polar orthorhombic (Pca21) Hf0.5Zr0.5O2 with Sc on 3.12% of the cation sites and P on 3.12% of the cation sites, zero pressure, one Hf15Zr15ScPO64 SQS; PBEsol (remark: not checked against measurements); polycrystalline bulk modulus in the Hill approximation 198 GPa; Hill average of the shear modulus, μH 97 GPa
monoclinic (P21/c) ZrO2 with Y on 12.5% of the cation sites and Ta on 12.5% of the cation sites, stress-free, one quasi-random Zr24Y4Ta4O64 cell; r2SCAN+rVV10 (remark: not checked against measurements); polycrystalline bulk modulus in the Hill approximation 154 GPa; Hill average of the shear modulus, μH 90 GPa
polar orthorhombic (Pca21) ZrO2 with Sc on 12.5% of the cation sites and Nb on 12.5% of the cation sites, zero pressure, one Zr24Sc4Nb4O64 SQS; r2SCAN (remark: not checked against measurements); polycrystalline bulk modulus in the Hill approximation 183 GPa; Hill average of the shear modulus, μH 101 GPa
polar orthorhombic (Pca21) ZrO2 with Sc on 9.38% of the cation sites and V on 9.38% of the cation sites, stress-free, one quasi-random Zr26Sc3V3O64 cell; r2SCAN (remark: not checked against measurements); polycrystalline bulk modulus in the Hill approximation 164 GPa; Hill average of the shear modulus, μH 63 GPa
Al-doped polar orthorhombic HfO2 (Pca2₁) with Al on 18.8% of cation sites and charge-compensating vacancies on 4.69% of O sites, zero pressure, one Hf26Al6O61 SQS; PBEsol (remark: not checked against measurements; the polar phase is strongly distorted; uncertain, as one strain is very soft); polycrystalline bulk modulus in the Hill approximation 155 GPa; Hill average of the shear modulus, μH 58 GPa
Al,Ga-codoped polar orthorhombic (Pca2_1) ZrO2 with Al on 3.12% and Ga on 3.12% of the cation sites and compensating vacancies on 1.56% of the O sites, zero pressure, one Zr30AlGaO63 SQS; r2SCAN (remark: not checked against measurements); polycrystalline bulk modulus in the Hill approximation 191 GPa; Hill average of the shear modulus, μH 84 GPa
P21/c ZrO2 with 3.12% of the cations replaced by Te, zero pressure, one Zr31TeO64 SQS; r2SCAN+rVV10 (remark: not checked against measurements); polycrystalline bulk modulus in the Hill approximation 175 GPa; Hill average of the shear modulus, μH 90 GPa
Cd-doped tetragonal (P42/nmc) Hf0.5Zr0.5O2 with Cd on 6.25% of cation sites and compensating vacancies on 3.12% of O sites, zero pressure, one Hf15Zr15Cd2O62 SQS; r2SCAN+rVV10 (remark: not checked against measurements; the tetragonal cell is distorted, and is tetragonal only on average); polycrystalline bulk modulus in the Hill approximation 214 GPa; Hill average of the shear modulus, μH 86 GPa
tetragonal (P42/nmc) Hf0.5Zr0.5O2 with Gd on 6.25% of the cation sites, Ce on 3.12% of the cation sites and compensating vacancies on 1.56% of the O sites, stress-free, one quasi-random Zr15Hf14Gd2CeO63 cell; r2SCAN+rVV10 (remark: not checked against measurements); polycrystalline bulk modulus in the Hill approximation 195 GPa; Hill average of the shear modulus, μH 56 GPa
polar orthorhombic (Pca21) HfO2 with Al on 6.25% of the cation sites and V on 6.25% of the cation sites, stress-free, one quasi-random Hf28Al2V2O64 cell; r2SCAN (remark: not checked against measurements; uncertain, as one strain is very soft); polycrystalline bulk modulus in the Hill approximation 144 GPa; Hill average of the shear modulus, μH 68 GPa
Sr-substituted HfO2 in the monoclinic P21/c structure (6.25% of cation sites, filled layer by layer in adjacent planes normal to the polar phase's c axis) with charge-balancing vacancies on 3.12% of the O sublattice, fully relaxed Hf30Sr2O62 supercell; r2SCAN+rVV10 (remark: not checked against measurements); polycrystalline bulk modulus in the Hill approximation 191 GPa; Hill average of the shear modulus, μH 94 GPa
Cr-doped polar orthorhombic ZrO2 (Pca2₁) with Cr on 12.5% of cation sites and charge-compensating vacancies on 3.12% of O sites, zero pressure, one Zr28Cr4O62 SQS; HSE06 (remark: not checked against measurements); polycrystalline bulk modulus in the Hill approximation 198 GPa; Hill average of the shear modulus, μH 89 GPa
Eu-doped polar orthorhombic HfO2 (Pca2₁) with Eu on 6.25% of cation sites and charge-compensating vacancies on 1.56% of O sites, zero pressure, one Hf30Eu2O63 SQS; PBEsol (remark: not checked against measurements); polycrystalline bulk modulus in the Hill approximation 209 GPa; Hill average of the shear modulus, μH 102 GPa
polar orthorhombic (Pca21) Hf0.5Zr0.5O2 with La on 6.25% of the cation sites, Si on 3.12% of the cation sites and compensating vacancies on 1.56% of the O sites, stress-free, one quasi-random Zr15Hf14La2SiO63 cell; r2SCAN (remark: not checked against measurements); polycrystalline bulk modulus in the Hill approximation 189 GPa; Hill average of the shear modulus, μH 89 GPa
polar orthorhombic (Pca21) HfO2 with 75% Zr on the cation sites, the dopants filling adjacent cation planes in turn, normal to the b axis, fully relaxed Zr24Hf8O64 supercell; HSE06 (remark: not checked against measurements); polycrystalline bulk modulus in the Hill approximation 213 GPa; Hill average of the shear modulus, μH 112 GPa
polar orthorhombic (Pca21) ZrO2 with Gd on 6.25% of the cation sites and Ta on 6.25% of the cation sites, stress-free, one quasi-random Zr28Gd2Ta2O64 cell; HSE06 (remark: not checked against measurements); polycrystalline bulk modulus in the Hill approximation 200 GPa; Hill average of the shear modulus, μH 104 GPa